Simulation summary

Sc2InN (R-3m, no. 166) was studied in TPSS, where its density of states within about 0.2 eV of the Fermi level equals 0.520 states/eV per atom and its mean Fermi velocity equals 4.496 10⁵ m/s.